Calculated properties

Crystal, Symmetry, System, Theory, Remark, Result
GaN, -, Mg incorporated on the Ga sublattice (Mg_Ga), r2SCAN, -, nearest-neighbor Mg-N distance (charge state 0) 1.98 Å; Mg dopant offset from the lattice site at q = 0 0.10 Å; nearest-neighbor Mg-N distance (charge state -1) 2.02 Å; Mg dopant offset from the lattice site at q = -1 0.01 Å
a parallel bilayer of CdI2-type PbCl2 on InSe midway between AbbA BcA and AbbA CaB stacking, -, "sites lettered from the bottom, anions in capitals, strained to a common lattice", rev-vdW-DF2, not checked against measurements; sensitive to the choice of valence shells, stacking energy ΔE referenced to AbbA BcA 14.73 meV per unit cell; perpendicular distance between facing atomic planes of neighbouring layers 3.099 Å
clean amorphous InGaZnO4 surface, -, "surface O atom (bonded to Ga, Zn and In, and to Mg of the adsorbate; 2.0 Å below the adsorbate-free surface's top heavy atom) beside reacted MgCp2 (split into C5H5Mg (on O and Zn) and C5H5 (on In)), coverage 0.86 × 10¹⁴ cm⁻²", r2SCAN ΔSCF on r2SCAN+rVV10 geometries, "its lab check passed, but had no case like this; one small patch, and a learned potential made the glass; other products may be lower", "O 1s core-level binding energy (CLBE, from the surface's pre-adsorption vacuum level, aligned to one measured peak) 536.33 eV; O 1s CLS relative to the substrate component 0.29 eV; O 1s core-level shift excluding final-state screening, relative to the same line of the substrate 0.18 eV; relaxation contribution to the O 1s chemical shift with respect to the substrate peak 0.11 eV"
NiSi2, -, "(110) surface, fluorite structure, unreconstructed, stoichiometric, vicinal to (111), terraces terminated by a complete Si-Ni-Si trilayer, most stable edge termination in PBEsol at mid-range chemical potentials, lowest-coordinated atom 6-fold Ni", r2SCAN+rVV10 on rescaled PBEsol geometries, not checked against measurements, electron work function 4.67 eV
amorphous In-Ga-Zn-O (In:Ga:Zn = 3:1:1), -, "In atom (bonded to 6 O; 3.62 Å from the defect) at an O vacancy holding one H (charge -1; as H on metal; the missing O was bonded to 3 In and 1 Ga; nearest metals Ga at 1.4 Å, In at 2.0 Å, In at 2.5 Å, In at 3.6 Å and Ga at 3.9 Å)", r2SCAN, "not checked against measurements; a learned potential made the glass; metals trap two of the electrons, and in HSE06 such forms are almost never as stable as charge +1; without the cell's charged background, about 0.2 eV higher per unit of positive charge; with the core hole its sign may differ", initial-state In 1s core-level shift (CLS) from the mean In binding energy in the defect-free film -0.02 eV; initial-state indium 1s core-electron binding energy minus that of the same atom without the defect 0.24 eV
reaction SiHN(CH3)2* → SiN(CH3)2* + H* on Si-terminated ZrSi2(021) (axes c < a < b), -, -, harmonic transition-state theory on optB88-vdW//rev-vdW-DF2, the same calculation in rev-vdW-DF2 missed its lab check on barriers, log10 of the forward rate constant in s⁻¹ at 200 °C 10.9; log10 of the forward rate constant in s⁻¹ at 300 °C 11.3; log10 of the forward rate constant in s⁻¹ at 400 °C 11.7; log10 of the backward rate constant in site⁻¹ s⁻¹ at 300 °C and unit coverages 5.6
4H-SiC, -, "native C interstitial (C_i), 4H host, defect of charge -2 at the C site having 4 Si atoms 1.89 Å away", r2SCAN, -, Bader partial charge q on one carbon atom lying 3.1 Å from the defect center -2.74 e; Bader partial charge q on one silicon atom lying 3.2 Å from the defect center 2.72 e; Bader partial charge q on one carbon atom lying 3.3 Å from the defect center -2.74 e; Bader partial charge q on one silicon atom lying 3.4 Å from the defect center 2.71 e; Bader partial charge q on one carbon atom lying 3.6 Å from the defect center -2.73 e
the reaction Al(C2H5)Cl2* → Al(C2H5)Cl* + Cl* on Al/Rh-terminated RhAl(110), -, -, r2SCAN+rVV10//rev-vdW-DF2, this method puts whole depositions too far uphill, energy of reaction with all species adsorbed separately -0.03 eV
atomic O adsorbed on Mo(110) precovered with 1.7 C6H6 per nm², -, 1.75 nm² cell, rev-vdW-DF2, this method missed its lab check on clean surfaces, formation energy ΔEf with respect to gaseous H2O and H2 -1.86 eV
wurtzite GaN with 8.33% Y on the cation sublattice, -, "(0001) film, εxx = εyy = +3%, single SQS cell (Ga44Y4N48)", r2SCAN+rVV10, not checked against measurements, static k value perpendicular to the c-axis at fixed strain 11.18; static relative permittivity εr along c at constant strain 12.24
trigonal Al2LaGe2, P-3m1, r2SCAN lattice parameters and atomic positions, r2SCAN + spin-orbit coupling, -, mean Fermi velocity vF 7.23 ×10⁵ m/s
adsorbate-free Cu2O(111), -, "ordered monolayer of the thiol C8H18S (R-SH → RS* + H*, R = octyl, H* on a surface anion), packing density 4.84 molecules/nm², 3 per supercell", rev-vdW-DF2, "not checked against measurements; a non-stoichiometric surface may be more stable; the molecules pull a cation off the surface, and may etch it", "SAM formation energy per molecule vs the unfunctionalized surface and gas-phase precursor (negative if exothermic) -2.26 eV; ΔE_rxn per unit area (vs uncoated surface + gas, negative if exothermic) -10.9 eV/nm²"
second transition state in the aqueous cleavage of the Si-O bond of Si(OH)-O at a bridgehead of the cage Si(OSiH2O)3SiH (a cluster model of SiO2) by H3PO4, -, "3 further explicit waters, etchant at 1 mol/L, associative path; at this point: Si-O breaks and H transfer", B3LYP-D4/C-PCM, -, Si–O_LG distance (LG: leaving group) 1.913 Å; magnitude of the imaginary frequency ν‡ 558 1/cm
a-Ga-Zn-O (cation ratio Ga:Zn = 1:5), -, "O vacancy (charge +1; the missing O was bonded to 1 Ga and 2 Zn; nearest metals Ga at 1.8 Å, Zn at 1.8 Å, Zn at 1.8 Å, Zn at 3.1 Å and Zn at 3.4 Å)", HSE06, not checked against measurements; a learned potential made the glass, E(q) − [E(q+1) + E(q−1)]/2 (positive means charge state q is never stable) 0.90 eV
alpha-Si3N4, P31c, "Bi incorporated on the Si sublattice (Bi_Si), 6c site, 4-fold coordinated by nitrogen, average site–N distance 1.74 Å", DD-RSH-CAM, "spin-orbit coupling matters here, and is left out; an unsure finite-size correction; the carriers may be the host's own; a charge may not be stable; this method missed its lab check", (3−/5−) thermodynamic transition level above the valence band edge 6.57 eV; (3−/5−) thermodynamic transition level below the conduction band edge 0.68 eV
gas-phase reaction Zr(N(CH3)2)3Cp → Zr(N(CH3)2)2(CH3N)Cp + CH3, -, -, r2SCAN+rVV10//PBE0-D3(BJ), not checked against measurements, ΔH_rxn at 298 K 298.3 kJ/mol
a-In-Zn-O (cation ratio In:Zn = 1:2), -, "O atom (bonded to 2 In and 2 Zn; to 2 In and 1 Zn without the defect; 1.76 Å from the defect) at interstitial H (charge -1; as a hydroxyl; nearest metals Zn at 2.4 Å, In at 2.4 Å, In at 2.8 Å, Zn at 3.0 Å and In at 3.0 Å)", r2SCAN, "not checked against measurements; a learned potential made the glass; it may ionize in a larger cell; metals trap two of the electrons, and in HSE06 such forms are almost never as stable as charge +1; without the cell's charged background, about 0.2 eV higher per unit of positive charge; with the core hole its sign may differ", initial-state O 1s core-level shift (CLS) from the mean O binding energy in the defect-free film -0.49 eV; initial-state oxygen 1s core-electron binding energy minus that of the same atom without the defect 0.13 eV
Si3N4 on the polar planes of Al0.25Ga0.75N, -, N atom (bonded to 3 Si at 1.73 to 1.86 Å; 3.0 Å from the defect's centre; 3.9 Å into the amorphous Si3N4 from the interface at the N face (000-1) of Al0.25Ga0.75N) at an N vacancy (charge +2; spin moment 1 μB; 1.8 Å into the amorphous Si3N4 from the interface at the N face (000-1) of Al0.25Ga0.75N) in a stack, PBEsol ΔSCF on HSE06 geometries, atoms' shifts narrowly missed their lab check; one small model of the interface, "initial-state component of the N 1s CLS vs. the same atom in the defect-free cell 0.91 eV; N 1s chemical shift due to final-state effects, relative to the same atom in the defect-free system 0.06 eV"
adsorbed C6H6 on the Si-terminated (112) surface of tetragonal WSi2, -, surface cell area 1.66 nm², rev-vdW-DF2, "a forced packing, past saturation; lies above a mixture of thinner and denser layers in rev-vdW-DF2", work function at a coverage of 3.0 per nm² 4.16 eV; mean Bader charge per adsorbate at 3.0 per nm² -1.05 e
gas-phase reaction e + SnH3(NH2) → NH2⁺ + SnH3 + 2e, -, -, r2SCAN-D4//ωB97X-D3(BJ), not checked against measurements, minimum energy thermochemically required for the reaction at 0 K 13.99 eV
H-terminated Si(100)-(2×1) (one H per dimer atom), -, "C atom (in C11H21O2; bonded to 4 C; one of 2 alike) of reacted 2,2,6,6-tetramethyl-3,5-heptanedione (enol) (turned into C11H21O2 (with H from the slab, on Si)), coverage 0.42 × 10¹⁴ cm⁻²", r2SCAN ΔSCF on r2SCAN+rVV10 geometries, not checked against measurements; other products may be lower, "core-level C 1s binding-energy shift (relative to C bonded to 4 C in gaseous Hthd, 1.53, 1.53, 1.54 and 1.54 Å from its heavy neighbours) -1.20 eV; initial-state part of the C 1s shift (relative to C bonded to 4 C in gaseous Hthd, 1.53, 1.53, 1.54 and 1.54 Å from its heavy neighbours) 0.00 eV; final-state (screening) part of the C 1s shift (relative to C bonded to 4 C in gaseous Hthd, 1.53, 1.53, 1.54 and 1.54 Å from its heavy neighbours) -1.20 eV"
cubic C, Fd-3m, "stretched along [100] with all other stress components relaxed to a constant 2 GPa hydrostatic tension, stress and strain in excess of their hydrostatic values", PBEsol, not checked against measurements, ideal tensile strength σ_ideal at the first Cauchy stress maximum 210.2 GPa; engineering strain corresponding to the ideal tensile strength 37.5 %
a-In-Ga-O (cation ratio In:Ga = 3:1), -, "O atom (bonded to 4 In at 2.08 to 2.60 Å), non-defective cell, melt-quench realization 3", r2SCAN, such values missed their lab check; a learned potential made the glass, ¹⁷O quadrupole coupling constant (C_Q) 2.83 MHz; asymmetry parameter of the nuclear quadrupole interaction 0.40
the reaction cyclo[C(CH3)CH2CH2CHCH]* → MeCpH* + H* on Al/Sc-terminated Al3Sc(111), -, MeCpH: 1-methylcyclopentadiene, r2SCAN+rVV10//rev-vdW-DF2, the same calculation in rev-vdW-DF2 missed its lab check, transition-state energy relative to the adsorbed reactant 0.79 eV
"MeCHO adsorbed on amorphous Si2N2O with 1.7 NH2, 3.4 OH and 3.4 NH per nm²", -, "coverage 0.85 per nm², intact", r2SCAN+rVV10, "one small patch, and a learned potential made the glass; the surface is metastable, as it has a lower form; at best metastable, as a reacted form is lower in r2SCAN+rVV10", deformation energy of the substrate 3.13 eV; deformation energy of the adsorbate 2.18 eV; E_int between the deformed adsorbate and surface -6.56 eV; adsorption energy contribution from nonlocal vdW correlation -0.27 eV
binding of C4H2O4²⁻ to [Zn(H2O)6]²⁺ yielding [Zn(C4H2O4)(H2O)5] + H2O in aqueous solution, -, "ligand, in any protonation state: maleate", PBE0-D3(BJ)/SMD//B3LYP-D4 with no outer waters, the same calculation in ωB97M-V/SMD missed its lab check; the method's mean absolute error on like measurements is 8.8 log units, log K for binding at 25 °C 10.9
CH3C(C)CHC(CH3)CHO* dissociation to CH3C(C)CHC(CH3)CO* + H* at the (0001) surface of ruthenium, -, -, optB88-vdW//rev-vdW-DF2, the same calculation in rev-vdW-DF2 missed its lab check, transition-state energy relative to the adsorbed reactant 0.22 eV
the gas-phase dissociative electron attachment e⁻ + MoCpF → MoF + Cp⁻, -, -, r2SCAN-D4//ωB97X-D3(BJ), not checked against measurements, minimum energy thermochemically required for the reaction at 0 K 2.06 eV
V_O–H complex near the a-Al2O3/a-InGa3Zn2O8 interface, -, 0.4 Å into the a-Al2O3 from interface 2, r2SCAN, one site in one model; includes a wider rearrangement of the stack; a lower structure may be missing; the passivant doesn't stay bonded at the defect; not checked against measurements, "energy of reaction for passivation, atoms referenced to H2 molecules, Fermi energy at midgap of a-InGa3Zn2O8 (negative = exothermic) -1.19 eV"
"fluorinated α-Al2O3(0001), with 15.3 bridging F per nm²", -, -, r2SCAN ΔSCF on r2SCAN+rVV10 geometries, "its lab check passed, but had no case like this", BE(O 1s) relative to E_vac for interior atoms ~3 Å beneath the surface (single-line experimental calibration) 538.25 eV
layered hexagonal (held flat) AlN with Lu on 16.7% of the cation sites, -, "clamped to the wurtzite phase's (0001) plane at 0% biaxial strain, one quasi-random Al40Lu8N48 cell", r2SCAN+rVV10, not checked against measurements, lattice constant a 3.207 Å; c 4.563 Å
"titanium-doped rocksalt Zn0.67Mg0.33O, dopant site fraction 2.08%, compensating cation-vacancy site fraction 2.08%", -, "σ = 0, single SQS configuration, Zn30Mg16TiO48", HSE06 on r2SCAN+rVV10 geometries, this method missed its lab check, calculated band gap (counting any defect levels) 3.55 eV